Relaxed structures from a DFT study of the Ga vacancy at the As core of the Frank partial of vacancy type in GaAs (F-43m)

They can include metastable forms and reference structures, such as a clean host or a free molecule. Learned potentials proposed many of the starting structures, and made any amorphous part.

The defect in the dipole's cell (As308Ga307, charge -3), relaxed in r2SCAN:
615
Lattice="21.3215 -21.2769 -1.8854 20.0624 21.2769 1.9412 0 0 16.0337" pbc="T T T"
Ga 10.3 -3.386 -0.13
As 23.971 -11.878 0.046
Ga 26.293 -11.044 0.03
As 26.299 -8.583 0.034
Ga 21.706 -7.753 0.049
Ga 28.549 -7.613 0.015
As 33.073 -7.464 0.037
Ga 14.806 -7.333 0.044
Ga 7.885 -6.578 0.02
As 28.534 -5.203 0.028
As 14.838 -4.901 -0.008
Ga 24.017 -4.54 0.041
As 7.955 -4.111 -0.004
Ga 30.581 -3.87 0.037
As 35.287 -3.736 0.048
Ga 3.352 -2.962 0.014
As 24.093 -2.106 0.044
Ga 29.548 -1.697 0.045
Ga 26.365 -1.241 0.026
As 3.489 -0.477 0.024
As 37.711 -0.352 0.042
As 19.099 -18.34 0.083
Ga 21.487 -17.582 0.084
As 21.578 -15.118 0.065
Ga 23.939 -14.343 0.057
Ga 16.942 -14.086 0.068
As 16.998 -11.619 0.06
Ga 19.348 -10.941 0.056
Ga 12.428 -10.365 0.062
As 19.382 -8.493 0.053
As 12.443 -7.91 0.063
Ga 35.27 -6.265 0.055
As 21.716 -5.309 0.051
Ga 17.189 -4.306 0.061
Ga 37.638 -2.852 0.052
As 17.236 -1.894 0.08
Ga 19.547 -1.182 0.068
Ga 14.913 1.854 0.22
As 12.835 0.58 1.033
Ga 9.454 7.557 1.8
Ga 13.701 -3.915 1.922
As 7.346 6.172 1.938
As 14.082 7.609 1.93
As 9.531 10.016 1.877
Ga 11.681 11.322 1.92
As 21.042 17.556 1.949
Ga 27.46 -14.302 2.04
As 27.477 -11.799 2.041
Ga 29.692 -10.641 2.025
As 22.848 -8.587 2.05
As 29.77 -8.178 2.035
Ga 25.16 -7.763 2.04
As 8.98 -7.519 2.03
Ga 11.326 -6.866 2.022
Ga 31.895 -6.795 2.048
As 25.164 -5.311 2.043
As 11.316 -4.366 1.983
Ga 27.428 -4.381 2.03
As 31.911 -4.286 2.037
As 4.509 -3.834 2.016
Ga 6.901 -3.149 2.005
Ga 34.059 -2.936 2.047
As 27.736 -1.949 2.033
As 7.166 -0.651 1.99
As 34.075 -0.295 2.036
Ga 4.817 0.305 2.004
Ga 38.951 0.454 2.042
Ga 31.887 1.006 2.03
Ga 25.315 1.948 2.038
As 4.957 2.809 1.998
As 32.158 3.489 2.017
Ga 7.367 3.596 1.994
Ga 34.54 4.046 2.017
As 25.308 4.358 2.028
Ga 27.652 4.932 2.021
Ga 20.835 5.311 2.034
As 34.648 6.535 2.004
As 27.726 7.368 2.003
As 20.848 7.747 2.002
Ga 30.103 7.884 2.001
Ga 23.162 8.489 1.999
Ga 16.319 8.555 1.971
As 30.126 10.34 1.988
As 23.194 10.932 1.981
As 16.3 11.002 1.953
Ga 25.535 11.628 1.981
Ga 18.601 11.85 1.966
As 25.58 14.075 1.966
As 18.632 14.31 1.953
Ga 20.971 15.096 1.961
As 22.671 -18.412 2.092
Ga 17.934 -17.484 2.086
As 25.115 -15.158 2.064
As 18.058 -15.003 2.071
Ga 20.422 -14.275 2.07
As 20.481 -11.811 2.059
As 13.544 -11.31 2.054
Ga 22.82 -11.045 2.052
Ga 15.894 -10.686 2.06
As 15.918 -8.232 2.052
Ga 18.271 -7.61 2.056
As 18.298 -5.177 2.061
Ga 20.613 -4.452 2.059
As 20.686 -2.016 2.066
Ga 22.987 -1.249 2.052
As 23.004 1.18 2.053
As 16.346 1.328 2.114
Ga 18.591 2.107 2.078
As 18.553 4.527 2.067
As 13.809 -1.455 2.181
Ga 16.219 -1.053 2.15
Ga 13.972 5.211 2.155
As 11.544 4.754 2.528
As 12.774 1.526 3.367
As 10.831 6.883 3.678
Ga 12.893 8.253 3.916
As 12.892 10.691 3.928
As 15.148 14.239 3.945
As 17.503 17.594 3.943
Ga 19.869 18.393 3.948
As 19.963 20.871 3.936
Ga 26.284 -11.044 4.045
Ga 12.438 -10.346 4.037
As 26.292 -8.582 4.046
As 12.446 -7.886 4.007
Ga 28.529 -7.585 4.03
As 33.082 -7.483 4.049
Ga 14.799 -7.275 4.032
Ga 7.872 -6.612 4.039
As 28.522 -5.185 4.038
As 14.807 -4.811 3.995
Ga 24.021 -4.541 4.05
As 7.919 -4.147 4.032
Ga 30.58 -3.87 4.039
As 35.288 -3.741 4.047
Ga 3.353 -2.963 4.012
Ga 29.546 -1.696 4.026
As 3.491 -0.481 3.982
As 37.709 -0.353 4.044
Ga 1.157 0.391 3.983
As 30.556 0.501 4.039
Ga 35.362 0.522 4.031
Ga 15.088 2.114 4.019
As 8.534 2.61 4.033
As 35.615 3.058 4.026
Ga 3.743 3.641 3.986
As 28.739 4.117 4.044
As 21.922 4.457 4.048
Ga 31.125 4.492 4.035
Ga 24.229 5.198 4.048
As 31.209 6.953 4.01
Ga 33.571 7.505 4.009
As 24.278 7.631 4.003
As 17.434 7.775 4.001
Ga 26.618 8.295 3.985
Ga 19.728 8.583 4.007
As 26.654 10.732 3.979
As 19.746 11.031 3.98
Ga 29.029 11.295 3.984
Ga 15.126 11.756 3.957
Ga 22.072 11.797 3.983
As 22.121 14.252 3.968
Ga 24.475 14.976 3.97
Ga 17.462 15.121 3.955
As 19.102 -18.341 4.093
Ga 21.491 -17.586 4.098
As 21.579 -15.121 4.077
Ga 23.939 -14.349 4.071
Ga 16.94 -14.091 4.071
As 23.966 -11.881 4.059
As 16.998 -11.624 4.057
Ga 19.348 -10.943 4.061
As 19.383 -8.495 4.058
Ga 21.708 -7.756 4.055
Ga 35.275 -6.271 4.059
As 21.72 -5.312 4.058
Ga 17.189 -4.321 4.068
Ga 10.293 -3.6 4.129
Ga 37.639 -2.853 4.058
As 24.093 -2.108 4.057
As 17.303 -1.912 4.13
Ga 26.368 -1.25 4.05
Ga 19.6 -1.165 4.085
Ga 8.24 0.105 4.12
As 26.411 1.138 4.052
As 19.594 1.265 4.116
Ga 21.887 2.021 4.065
As 15.176 4.504 4.117
Ga 17.434 5.342 4.067
Ga 11 3.121 4.232
Ga 12.731 -0.711 4.28
As 10.359 -1.2 4.826
Ga 28.628 1.82 4.8
Ga 9.568 7.305 5.823
As 9.605 9.859 5.848
As 7.346 6.133 5.908
Ga 11.689 11.294 5.934
As 27.491 -11.814 6.038
Ga 15.891 -10.692 6.049
Ga 29.724 -10.681 5.969
As 15.912 -8.24 6.028
As 29.781 -8.2 6.011
As 8.974 -7.56 6.045
Ga 31.9 -6.797 6.046
As 11.408 -4.642 6.047
Ga 27.432 -4.377 6.047
As 31.908 -4.282 6.046
As 4.468 -3.855 6.025
Ga 6.838 -3.171 6.032
As 27.759 -1.947 6.048
As 34.137 -0.331 6.045
Ga 4.661 0.324 6.011
Ga 38.956 0.452 6.05
Ga 31.95 0.882 6.038
Ga 25.244 1.911 6.048
As 4.944 2.81 5.99
As 32.155 3.424 6.026
Ga 7.37 3.587 6.02
Ga 34.525 4.037 6.027
As 25.348 4.344 6.034
Ga 27.677 5.068 6.025
As 34.645 6.527 6.014
As 13.986 7.508 5.957
As 27.714 7.468 6.009
As 20.856 7.733 6.007
Ga 30.108 7.91 6.006
Ga 16.236 8.503 5.997
Ga 23.167 8.483 6.007
As 30.136 10.364 5.993
As 23.192 10.925 5.988
As 16.278 10.97 5.971
Ga 25.536 11.598 5.99
Ga 18.583 11.837 5.98
As 25.572 14.05 5.977
As 18.625 14.301 5.964
Ga 20.966 15.092 5.967
As 21.041 17.555 5.954
As 22.685 -18.41 6.107
Ga 17.931 -17.483 6.092
As 25.134 -15.158 6.074
As 18.055 -15.001 6.077
Ga 20.418 -14.274 6.076
Ga 27.497 -14.325 6.053
As 20.479 -11.811 6.066
As 13.533 -11.291 6.055
Ga 22.817 -11.044 6.062
As 22.848 -8.585 6.059
Ga 25.159 -7.759 6.051
Ga 18.267 -7.623 6.063
Ga 11.358 -7.065 6.051
As 25.167 -5.307 6.053
As 18.294 -5.193 6.067
Ga 20.61 -4.463 6.061
Ga 13.745 -3.991 6.069
Ga 34.077 -2.958 6.053
As 20.684 -2.03 6.091
Ga 22.984 -1.259 6.068
Ga 16.21 -1.03 6.123
As 6.915 -0.653 6.053
As 22.965 1.169 6.066
Ga 18.393 2.103 6.096
As 18.509 4.53 6.092
Ga 13.88 5.053 6.096
Ga 20.808 5.289 6.055
As 13.86 -1.556 6.241
As 16.057 1.37 6.15
As 12.121 3.374 6.355
Ga 28.631 1.824 7.276
As 10.364 -1.183 7.364
As 10.728 6.812 7.869
As 12.879 10.653 7.946
As 19.985 20.877 7.943
Ga 26.295 -11.044 8.047
As 26.299 -8.584 8.049
Ga 28.55 -7.614 8.029
Ga 14.815 -7.38 8.05
Ga 7.862 -6.631 8.046
As 28.535 -5.204 8.042
As 14.85 -4.955 8.04
As 7.908 -4.168 8.029
Ga 10.277 -3.614 7.965
Ga 3.349 -2.965 8.031
Ga 26.372 -1.24 8.045
As 3.48 -0.479 8.038
Ga 8.286 0.189 7.963
Ga 1.151 0.392 8.02
As 30.557 0.502 8.037
As 26.416 1.147 8.04
As 8.578 2.786 8.033
As 35.614 3.055 8.031
Ga 3.77 3.64 8.002
As 28.738 4.126 8.012
Ga 31.126 4.494 8.014
Ga 24.228 5.188 8.023
As 31.208 6.955 8.009
Ga 33.567 7.518 8.01
As 24.268 7.62 8.017
As 17.436 7.766 7.998
Ga 12.815 8.191 7.955
Ga 26.608 8.279 8.031
Ga 19.729 8.573 8.001
As 26.639 10.712 8.006
As 19.743 11.022 7.985
Ga 29.01 11.265 8
Ga 15.103 11.754 7.966
Ga 22.068 11.787 7.989
As 15.143 14.242 7.956
As 22.108 14.241 7.975
Ga 24.458 14.957 7.976
Ga 17.459 15.127 7.964
As 17.506 17.599 7.952
Ga 19.875 18.399 7.957
As 19.098 -18.339 8.099
Ga 21.487 -17.581 8.102
As 21.577 -15.117 8.081
Ga 23.939 -14.344 8.073
Ga 16.941 -14.085 8.077
As 23.971 -11.878 8.062
As 16.995 -11.618 8.06
Ga 19.347 -10.947 8.069
Ga 12.427 -10.387 8.077
As 19.382 -8.501 8.065
As 12.445 -7.938 8.079
Ga 21.706 -7.757 8.063
As 33.076 -7.472 8.058
Ga 35.272 -6.27 8.075
As 21.719 -5.313 8.064
Ga 24.02 -4.542 8.057
Ga 17.195 -4.33 8.074
Ga 30.583 -3.871 8.052
As 35.287 -3.74 8.066
Ga 37.638 -2.854 8.069
As 24.102 -2.108 8.066
As 17.258 -1.914 8.127
Ga 29.551 -1.698 8.06
Ga 19.566 -1.179 8.1
As 37.709 -0.354 8.057
Ga 35.363 0.521 8.056
As 19.576 1.252 8.067
Ga 21.871 2.012 8.066
As 21.923 4.448 8.054
As 15.089 4.506 8.147
Ga 17.367 5.334 8.099
Ga 12.678 -0.611 8.195
Ga 10.714 4.284 8.154
Ga 14.939 2.102 8.258
As 12.589 1.721 8.954
Ga 9.491 7.53 9.822
As 9.543 9.995 9.898
Ga 11.688 11.31 9.944
Ga 29.694 -10.641 10.034
As 29.769 -8.178 10.049
Ga 27.429 -4.382 10.044
As 4.488 -3.849 10.034
Ga 6.876 -3.179 10.043
As 27.74 -1.95 10.049
As 7.114 -0.676 10.023
Ga 4.786 0.303 10.023
Ga 31.889 1.005 10.046
As 4.968 2.805 10.02
As 32.158 3.489 10.033
Ga 7.393 3.587 10.036
Ga 34.54 4.046 10.032
As 25.302 4.354 10.047
Ga 27.647 4.927 10.039
As 7.364 6.163 9.956
As 34.646 6.535 10.017
As 27.721 7.362 10.02
As 14.077 7.627 9.963
As 20.836 7.733 10.019
Ga 30.099 7.875 10.017
Ga 23.15 8.474 10.017
Ga 16.316 8.562 9.998
As 30.121 10.329 10.004
As 23.181 10.917 9.999
As 16.3 11.008 9.974
Ga 25.521 11.604 10
Ga 18.601 11.854 9.985
As 25.558 14.05 9.984
As 18.632 14.312 9.97
Ga 20.97 15.096 9.977
As 21.04 17.556 9.965
As 22.67 -18.412 10.108
Ga 17.932 -17.481 10.101
As 25.114 -15.157 10.078
As 18.055 -14.999 10.085
Ga 20.42 -14.275 10.086
Ga 27.461 -14.306 10.051
As 20.478 -11.811 10.075
As 27.478 -11.801 10.055
As 13.542 -11.321 10.074
Ga 22.818 -11.046 10.067
Ga 15.898 -10.709 10.071
As 22.847 -8.588 10.066
As 15.923 -8.266 10.066
Ga 25.159 -7.764 10.056
As 8.955 -7.566 10.055
Ga 18.272 -7.626 10.07
Ga 11.307 -6.957 10.057
Ga 31.895 -6.796 10.066
As 25.164 -5.312 10.059
As 18.306 -5.196 10.072
As 11.324 -4.489 10.054
Ga 20.617 -4.461 10.071
As 31.91 -4.287 10.054
Ga 13.736 -4.117 10.051
Ga 34.059 -2.937 10.064
As 20.692 -2.025 10.091
As 13.709 -1.731 10.14
Ga 22.99 -1.253 10.071
Ga 16.08 -1.097 10.117
As 34.076 -0.296 10.054
Ga 38.946 0.455 10.057
As 22.999 1.175 10.069
As 16.254 1.297 10.124
Ga 25.311 1.944 10.055
Ga 18.517 2.079 10.091
As 18.524 4.51 10.08
Ga 20.811 5.293 10.055
Ga 13.961 5.227 10.184
As 11.548 4.707 10.589
As 12.749 1.442 11.454
As 10.839 6.855 11.722
As 19.956 20.871 11.95
As 12.443 -7.922 12.047
Ga 28.526 -7.583 12.044
Ga 3.34 -2.967 12.031
Ga 29.547 -1.695 12.041
As 3.468 -0.484 11.996
Ga 1.144 0.391 11.998
Ga 35.364 0.525 12.048
As 35.614 3.06 12.042
Ga 3.745 3.64 12.003
As 31.206 6.947 12.027
Ga 33.569 7.497 12.026
As 24.264 7.615 12.022
As 17.423 7.757 12.022
Ga 12.886 8.24 11.957
Ga 26.603 8.274 12.003
Ga 19.716 8.569 12.025
As 12.892 10.682 11.959
As 26.635 10.707 11.998
As 19.737 11.02 11.998
Ga 29.01 11.257 12.005
Ga 15.124 11.75 11.981
Ga 22.062 11.785 12.001
As 15.147 14.234 11.967
As 22.109 14.241 11.985
Ga 24.461 14.96 11.99
Ga 17.46 15.119 11.974
As 17.5 17.591 11.961
Ga 19.865 18.392 11.965
As 19.099 -18.339 12.109
Ga 21.488 -17.585 12.113
As 21.576 -15.12 12.093
Ga 23.936 -14.347 12.085
Ga 16.94 -14.093 12.09
As 23.963 -11.88 12.074
As 16.997 -11.628 12.081
Ga 26.281 -11.044 12.059
Ga 19.346 -10.945 12.081
Ga 12.43 -10.37 12.064
As 26.29 -8.582 12.062
As 19.381 -8.497 12.079
Ga 21.707 -7.757 12.072
As 33.08 -7.478 12.07
Ga 14.812 -7.367 12.075
Ga 7.85 -6.638 12.061
Ga 35.274 -6.269 12.078
As 21.719 -5.314 12.076
As 28.52 -5.183 12.054
As 14.843 -4.947 12.068
Ga 24.02 -4.544 12.067
Ga 17.189 -4.338 12.07
As 7.889 -4.181 12.057
Ga 30.579 -3.869 12.056
As 35.287 -3.739 12.066
Ga 37.638 -2.852 12.076
As 24.095 -2.111 12.076
As 17.246 -1.928 12.094
Ga 26.369 -1.253 12.067
Ga 19.548 -1.183 12.083
As 37.709 -0.352 12.062
Ga 8.232 0.082 12.117
As 30.557 0.501 12.056
As 26.41 1.135 12.067
As 19.567 1.248 12.116
Ga 21.862 2.008 12.073
Ga 15.036 2.083 12.068
As 8.56 2.591 12.065
As 28.738 4.114 12.061
As 21.903 4.443 12.067
As 15.15 4.477 12.144
Ga 31.124 4.488 12.051
Ga 24.212 5.184 12.066
Ga 17.408 5.32 12.09
Ga 10.257 -3.639 12.153
Ga 12.731 -0.852 12.241
Ga 11.056 3.049 12.34
As 10.306 -1.236 12.741
Ga 28.627 1.818 12.817
Ga 9.54 7.325 13.818
As 7.335 6.13 13.922
As 9.597 9.875 13.869
Ga 29.712 -10.665 13.981
As 29.778 -8.188 14.028
As 4.461 -3.858 14.039
Ga 13.753 -3.921 14.026
Ga 4.651 0.324 14.017
As 4.94 2.808 14.007
As 32.155 3.423 14.044
Ga 7.372 3.577 14.033
Ga 34.525 4.037 14.045
As 25.343 4.337 14.049
Ga 27.672 5.06 14.042
As 34.644 6.526 14.034
As 13.981 7.459 13.991
As 27.708 7.459 14.027
As 20.843 7.715 14.024
Ga 30.102 7.897 14.025
Ga 16.226 8.475 14.023
Ga 23.154 8.469 14.025
As 30.127 10.347 14.014
As 16.272 10.947 13.993
As 23.178 10.909 14.006
Ga 11.682 11.301 13.953
Ga 25.521 11.581 14.008
Ga 18.575 11.823 14
As 25.552 14.029 13.996
As 18.618 14.29 13.983
Ga 20.958 15.085 13.987
As 21.031 17.548 13.971
As 22.68 -18.411 14.121
Ga 17.931 -17.481 14.111
As 25.127 -15.157 14.089
As 18.055 -15 14.098
Ga 20.418 -14.273 14.095
Ga 27.487 -14.321 14.063
As 20.478 -11.809 14.086
As 27.486 -11.811 14.054
As 13.533 -11.295 14.082
Ga 22.816 -11.043 14.079
Ga 15.894 -10.705 14.086
As 22.847 -8.584 14.078
As 15.919 -8.262 14.083
Ga 25.158 -7.759 14.068
As 8.972 -7.559 14.063
Ga 18.266 -7.617 14.083
Ga 11.35 -7.034 14.07
Ga 31.895 -6.786 14.062
As 25.165 -5.307 14.071
As 18.29 -5.186 14.087
As 11.414 -4.618 14.07
Ga 20.604 -4.463 14.079
Ga 27.43 -4.378 14.065
As 31.906 -4.274 14.063
Ga 6.828 -3.156 14.05
Ga 34.075 -2.951 14.07
As 20.661 -2.03 14.09
As 27.758 -1.948 14.067
Ga 22.966 -1.263 14.077
Ga 16.071 -1.13 14.078
As 6.891 -0.644 14.054
As 34.139 -0.327 14.062
Ga 38.957 0.453 14.069
Ga 31.95 0.883 14.056
As 22.958 1.165 14.071
As 16.071 1.285 14.14
Ga 25.238 1.905 14.059
Ga 18.38 2.072 14.107
As 18.486 4.501 14.113
Ga 13.863 4.993 14.148
Ga 20.786 5.273 14.077
As 13.73 -1.541 14.349
As 12.13 3.309 14.509
As 10.555 -0.968 15.237
Ga 28.627 1.821 15.293
Ga 8.383 0.102 15.912
As 10.677 6.838 15.876
Ga 1.158 0.39 16.04
As 35.615 3.057 16.049
Ga 3.762 3.641 16.012
As 28.737 4.123 16.029
Ga 31.125 4.492 16.032
Ga 24.23 5.188 16.037
As 31.207 6.953 16.029
Ga 33.566 7.515 16.032
As 24.269 7.62 16.033
As 17.411 7.698 16.018
Ga 12.806 8.175 15.969
Ga 26.608 8.279 16.048
Ga 19.706 8.539 16.018
As 12.869 10.641 15.962
As 26.638 10.712 16.023
As 19.731 10.996 16.002
Ga 29.009 11.268 16.018
Ga 15.097 11.744 15.982
Ga 22.056 11.773 16.007
As 15.139 14.235 15.973
As 22.101 14.23 15.993
Ga 24.451 14.954 15.993
Ga 17.455 15.122 15.981
As 17.503 17.596 15.969
Ga 19.872 18.397 15.976
As 19.984 20.875 15.964
As 30.555 0.502 16.055
Ga 35.365 0.523 16.075
As 26.411 1.146 16.054
As 19.591 1.25 16.076
Ga 21.881 2.011 16.077
As 8.565 2.785 16.053
As 21.927 4.446 16.067
Ga 17.313 5.242 16.13
Ga 10.664 4.344 16.157
As 15.032 4.322 16.192
